Simulation summary

| Crystal | Space group | System | Functional | E_surf [J/m2] |
|---|---|---|---|---|
| (010) monoclinic ordered Mg0.5Zn0.5S0.75Te0.25 surface | Cm | 10.0-Å-thick slab | HSE06 | 0.36 |